Compound & Symmetry & System & Functional & Remark & Result \\
\hline
β-Si$_{3}$N$_{4}$ & - & carbon substitutional on nitrogen complexed with a nitrogen monovacancy, charge +1, spin 1/2, on the N site with 3 Si at a mean 1.74 Å and the N site with 3 Si at a mean 1.74 Å, about C1 symmetry, nucleus: Si with 3 N at 1.73 to 1.75 Å and 1 C at 1.82 Å, 1.82 Å from the atom with the most spin & HSE & this charge is never the stable one; the isotropic part lacks core polarization & principal ²⁹Si hyperfine value (smallest in size) 33.2 MHz; principal ²⁹Si hyperfine value (middle in size) 35.6 MHz; principal ²⁹Si hyperfine value (largest in size) 37.2 MHz \\
slab model of the antipolar orthorhombic Pbca Hf$_{0.5}$Zr$_{0.5}$O$_{2}$ (001) surface (free-standing, 8 cation layers) & - & pristine surface, alternating planes of hafnium and zirconium, indexed using lattice parameters 10.0, 5.2 and 5.1 Å & r2SCAN+rVV10 & the same calculation in HSE06 missed its lab check; the k-mesh can miss a band edge & ionisation energy (from the bulk band edge, mean of both faces) 7.33 eV \\
K_i in a-Si:H ([H] = 10 at.%) & - & Fermi level at the middle of the band gap & r²SCAN & not checked against measurements; a learned potential made the glass & most stable charge state 1 e \\
amorphous oxide with a metal composition of In:Ga:Zn = 2:1:1 & - & O atom (bonded to 1 In, 1 Ga and 1 Zn; 2.46 Å from the defect) at interstitial H (charge -1; as H on metal; nearest metals In at 1.8 Å, In at 1.9 Å, Ga at 2.8 Å, In at 3.4 Å and Ga at 3.5 Å) & r²SCAN & such values missed their lab check; a learned potential made the glass; usually not the lowest form at this charge & quadrupole coupling C_Q of ¹⁷O 4.09 MHz; field-gradient asymmetry η 0.83 \\
α-cristobalite SiO$_{2}$(101) surface with 4.9 single silanol groups per nm² & - & band of the Hf-Cl stretch of Cl bonded to Hf (the lower in wavenumber of 2 such; one mode per cell) at the reacting site after the step O-HfCl3* + N2H4 → O-HfCl2(NHNH2)* + HCl (earlier: HfCl4 binds at O-H and loses Cl as HCl), lateral cell size 1.6 nm² & r2SCAN+rVV10 & such values missed their lab check in r2SCAN+rVV10; the product may have lower forms; less sure, as it couples to atoms that were held & harmonic wavenumber 317 cm-1; harmonic wavenumber with D in place of H 319 cm-1 \\
amorphous InGaZnO4 (cooled at 270 K/ps) & - & Ga atom (neighbours O at 1.82, 1.83 and 1.86 Å; nearest metal Zn at 3.18 Å; 1.84 Å from the defect) at an O vacancy (charge +1; the missing O was bonded to 2 Ga and 1 Zn; nearest metals Ga at 1.8 Å, Ga at 2.0 Å, Zn at 2.5 Å, Zn at 3.1 Å and In at 3.3 Å) & HSE06 on r2SCAN geometries & not checked against measurements; a learned potential made the glass; this method's Ga and In couplings were 30 to 70% too small in two measured radicals; the isotropic part lacks core polarization; this form is never the stable one in HSE06 & isotropic ⁶⁹Ga hyperfine coupling 816 MHz; principal ⁶⁹Ga hyperfine value (smallest in size) 772 MHz; principal ⁶⁹Ga hyperfine value (middle in size) 773 MHz; principal ⁶⁹Ga hyperfine value (largest in size) 903 MHz \\
SiF$_{4}$/AlN(10$\bar{1}$0), clean surface & - & coverage 1.08 per nm², reacted: split into SiF3 (on Al and N) and F (on Al), 1 Si-F bond opened & HSE06-D3//r2SCAN+rVV10 & not checked against measurements; other products may be lower & reactive adsorption energy from the gas (negative if exothermic) -3.76 eV \\
Si(100)-(2×1), with one H on each dimer atom & - & reaction Ru(dmbd)(CO)3 → Ru(dmbd)(CO)2* + CO (Ru(dmbd)(CO)3 = tricarbonyl(2,3-dimethylbutadiene)ruthenium), 1.18 nm² cell & r2SCAN+rVV10 & not checked against measurements & reaction energy (from the separated reactants to the adsorbed products) 0.32 eV; reaction energy (from the separated reactants to the separated products) 0.52 eV; desorption energy of the gaseous product 0.20 eV \\
adsorbate-free (111) surface of CoSi$_{2}$ with Si/Co/Si as its top three atomic layers & - & surface Si atom (bonded to 3 Co and Si, and to O of the adsorbate; level with the adsorbate-free surface's top heavy atom) beside reacted H2O2 (split into OH (on Si) and OH (on Co and Si)), surface coverage 0.91 nm⁻² & r2SCAN+rVV10 & other products may be lower & shortest bond length Si-Co 2.22 Å; longest bond length Si-Co 2.36 Å; bond length Si-Si 2.59 Å; bond length Si-O (to the adsorbate) 1.70 Å \\
OH adlayer on the Si-terminated C49-TiSi$_{2}$(021) surface (a < c < b) & - & simulation cell of 1.36 nm² in the surface plane & rev-vdW-DF2 & not checked against measurements; the surface itself rearranges & mean formation energy per adsorbate (9.6 per nm², against H2O(g) and H2(g)) -1.14 eV; mean formation energy per adsorbate (11.1 per nm², against H2O(g) and H2(g)) -1.13 eV; mean formation energy per adsorbate (17.7 per nm², against H2O(g) and H2(g)) -1.07 eV \\
Sr-doped monoclinic ZrO$_{2}$ (P21/c) with Sr on 3.12% of cation sites and charge-compensating vacancies on 1.56% of O sites & - & epitaxial constraint: polar phase (001), biaxial strain -2%, orientation of lowest energy for this phase, 1 SQS, Zr$_{31}$SrO$_{63}$ & r2SCAN+rVV10 & - & monoclinic angle 97.7 degrees; volume per cation site 34.20 Å³; mean in-plane stress (positive if tensile) -9.1 GPa \\
a-SiCN:H with 39 at.% H (modeled as Si$_{36}$N$_{22}$C$_{28}$H$_{54}$) & - & reaction Si-CH3 + HF → Si-F + CH4 of one molecule with one Si-CH3 bond, one bond chosen as representative, 1.86 Å long, coordination 3 N + 1 C at the attacked Si and 3 H + 1 Si at the leaving C, angles to the bond at that C 109°, 112°, 113° & r2SCAN+rVV10 & this method missed its lab check on reaction energies; the glass is a bond-switching model & reaction energy (from the free gas and the empty glass, with the by-product removed to the gas, negative if favourable) -1.68 eV \\
a-HfO$_{2}$ with a surface OH coverage of 6.7 per nm² & - & reaction [C6H5S]* + HfCp(NMe2)3 → NMe2* + [C6H5S]Hf(C5H5)(NMe2)2 (HfCp(NMe2)3 = (cyclopentadienyl)tris(dimethylamido)hafnium) at a full inhibitor layer of benzenethiol (bound by PhSH + OH* → C6H5S* + H2O; 4.2 per nm²), less one molecule per cell,, lateral cell area: 1.19 nm² & rev-vdW-DF2//r2SCAN+rVV10 & not checked against measurements; from a constrained structure, not a true saddle; one patch of a glass that a learned potential made & transition-state energy (relative to the separated reactants) 0.92 eV; activation barrier (from the adsorbed state) 1.69 eV \\
6-atom tungsten cluster supported on hydroxylated α-Al$_{2}$O$_{3}$(0001) bearing 15.3 bridging OH per square nanometre & - & best structure from the search, no reaction with the substrate & HSE06+D3(BJ)//r2SCAN+rVV10 & the same calculation in r2SCAN+rVV10 missed its lab check; rests on an intact structure that is metastable against reacting with the surface; the program warned about an electronic state & binding energy per atom against isolated adatoms (positive if bound) 3.50 eV; binding energy per atom against free atoms (positive if bound) 4.60 eV; energy to split into adsorbed clusters of 4 and 2 atoms 6.32 eV \\
aqueous half-reaction [Fe(OH)(H2O)5]²⁺ + e⁻ ⇌ [Fe(OH)(H2O)5]⁺ & - & - & ωB97M-V/SMD//B3LYP-D4 with no outer waters and a literature proton hydration energy & this method missed its lab check; the method's mean absolute error on like measurements is 0.49 V & standard reduction potential vs SHE 1.06 V \\
Pca2₁ ZrO$_{2}$ with Ga on 3.12% and Nb on 3.12% of the cation sites & - & zero stress, single Zr$_{30}$GaNbO$_{64}$ SQS, homogeneous polarization switching via the tetragonal phase & HSE06 on r2SCAN+rVV10 geometries & not checked against measurements & switching barrier 25.1 meV per formula unit \\
amidinate ligand loss (Al(Me-amd)I* → AlI* + Me-amd*) on the Al/Ni termination of NiAl(110) & - & Me-amd: N,N'-dimethylacetamidinate & harmonic transition-state theory on r2SCAN+rVV10//rev-vdW-DF2 & the same calculation in rev-vdW-DF2 missed its lab check on barriers; only an estimate, as no saddle converged & log10 of the forward rate constant in s⁻¹ (200 °C) 5.9; log10 of the forward rate constant in s⁻¹ (300 °C) 6.9; log10 of the forward rate constant in s⁻¹ (400 °C) 7.5; log10 of the backward rate constant in s⁻¹ (300 °C, per site at unit coverages) 12.3 \\
Cu(110) (clean surface) & - & reaction aniline → NHPh* + H* (by N-H scission), 1.08 nm² supercell, gas pressure 10 Pa & transition-state theory on r2SCAN+rVV10 & this method missed its lab check on sticking probabilities & Arrhenius activation energy of the reaction from the adsorbed state (250 °C) 0.99 eV; log10 of the prefactor of the reaction from the adsorbed state in s⁻¹ (250 °C) 13.2; log10 of the rate constant of the reaction from the adsorbed state in s⁻¹ (250 °C) 3.7; log10 of the reverse rate constant in s⁻¹ (250 °C) 2.7; log10 of the reaction probability per collision (250 °C) 0.0 \\
two-atom system of uncharged P and Rh in free space & - & lowest-energy spin-unrestricted solution found & scalar-relativistic r2SCAN & - & net number of unpaired spins (0.5 Å apart) 2; net number of unpaired spins (0.6 Å apart) 0.00; net number of unpaired spins (0.7 Å apart) 2; net number of unpaired spins (0.8 Å apart) 2; net number of unpaired spins (0.9 Å apart) 2; net number of unpaired spins (1 Å apart) 2 \\
Si$_{4}$O$_{5}$N$_{2}$ with an amorphous structure & - & one NH3 molecule & PBE0-D3(BJ) on r2SCAN+rVV10 geometries & not checked against measurements; a learned potential made the glass; in some cells a lower path may be missing, or one of the path's saddles is unconfirmed, so the barrier may be too low & barrier to permeation (highest point of the easiest path through the glass, relative to the free gas, median over 5 cells) 0.94 eV; barrier to diffusion (highest point of the easiest path through the glass, relative to the lowest site, median over 5 cells) 2.03 eV \\
gaseous Hf(OiPr)4⁻ & - & doublet, anion of: tetraisopropoxohafnium & ωB97X-D3(BJ) & the ion is at best metastable & Hirshfeld charge on the Hf atom 0.53 e; least positive Hirshfeld charge on one isopropoxo ligand -0.39 e; most positive Hirshfeld charge on one isopropoxo ligand -0.37 e; Hirshfeld spin population on the Hf atom 0.87; Hirshfeld spin population on each isopropoxo ligand 0.03 \\
gas-phase reaction e + SO$_{2}$I$_{2}$ → SOI$_{2}$ + O⁺ + 2e & - & - & CCSD(T)//ωB97X-D3(BJ) & not checked against measurements & thermochemical threshold energy at 0 K 17.45 eV \\
reaction Ir(Cp)* + H* → Ir* + CpH* on Ir(111) & - & - & optB88-vdW//rev-vdW-DF2 & this method puts whole depositions too far uphill & reaction energy (each species adsorbed separately) 0.94 eV \\
a (001) superlattice of anatase TiO2 and ZrO2 & - & 2 and 2 cation planes in turn, stress-free, space group P21/m, the ideal anatase cell's axes a ≤ b & GGA-PBEsol & the same calculation in r2SCAN+rVV10 missed its lab check & soft-mode frequency along a 50 cm-1; soft-mode frequency along b 162 cm-1; soft-mode frequency along c 295 cm-1; soft-mode share of the ionic permittivity along a 0.23; soft-mode share of the ionic permittivity along b 0.10; soft-mode share of the ionic permittivity along c 0.10 \\
isolated neutral Li–Li atom pair & - & state: lowest found, energy reference: free atoms & scalar-relativistic r2SCAN & not checked against measurements & interaction energy (0.25 Å apart) 202.8 eV; interaction energy (0.3 Å apart) 147.4 eV; interaction energy (0.35 Å apart) 109.6 eV; interaction energy (0.4 Å apart) 82.60 eV; interaction energy (0.45 Å apart) 62.90 eV; interaction energy (0.5 Å apart) 48.30 eV \\
Ni & Fm$\bar{3}$m, #225 & aluminum-vacancy complex, most stable configuration on the diffusion path & GGA-PBEsol & a rival form or path lies close; the same calculation in RPBE missed its lab check & relaxation volume -1.8 Å³ \\
wurtzite AlN co-doped with Ca (16.7% of cation sites) and Ti (16.7% of cation sites) & - & (0001)-oriented film at +2% biaxial strain, single Al$_{32}$Ca$_{8}$Ti$_{8}$N$_{48}$ special quasirandom structure & LDA & not checked against measurements & longitudinal sound speed along c at open circuit 8.29 km/s \\
oxygen vacancy (V_O) in amorphous gallium zinc oxide with Ga:Zn = 5:1 & - & simulation cell of 174 atoms, sample ID 2 & HISS & a learned potential made the glass; not checked against measurements & transition level below conduction band (+2/0, between each charge's most stable site) 0.53 eV \\
gas-phase dissociative electron attachment e⁻ + CoEt(CO)3 → Co(CO)3⁻ + C2H5 & - & - & B2GP-PLYP-D3(BJ)//ωB97X-D3(BJ) & not checked against measurements; the double hybrid and the other functionals disagree & thermochemical threshold energy at 0 K -1.48 eV \\
splitting of surface-bound SiCl$_{2}$OH into surface-bound SiClOH and one chlorine adatom on the molybdenum/silicon-terminated (110) face of tetragonal MoSi$_{2}$ & - & - & harmonic transition-state theory on r2SCAN+rVV10//rev-vdW-DF2 & the same calculation in rev-vdW-DF2 missed its lab check on barriers; the saddle is mainly another motion than the bond's breaking & log10 of the forward rate constant in s⁻¹ (200 °C) 12.1; log10 of the forward rate constant in s⁻¹ (300 °C) 12.2; log10 of the forward rate constant in s⁻¹ (400 °C) 12.2; log10 of the backward rate constant in s⁻¹ (300 °C, per site at unit coverages) 10.6 \\
Al(C$_{2}$H$_{5}$)$_{3}$ adsorbate on the Al/Co-terminated CoAl(110) facet & - & - & optB88-vdW//rev-vdW-DF2 & the same calculation in rev-vdW-DF2 missed its lab check on binding energies; some starts fell apart, so it may be short-lived & harmonic free energy of adsorption at 10 Pa (200 °C) -0.25 eV; harmonic free energy of adsorption at 10 Pa (300 °C) 0.04 eV; harmonic free energy of adsorption at 10 Pa (400 °C) 0.32 eV \\
H* on Mo(110) with 9.1 pre-adsorbed C* per nm² & - & simulation cell of 1.75 nm² in the surface plane & r2SCAN+rVV10//rev-vdW-DF2 & the same calculation in rev-vdW-DF2 missed its lab check on clean surfaces; the surface itself rearranges; the layer rearranges into a lower form than its reference; may include a further rebuilding of the surface & formation energy (against H2(g)) -1.41 eV \\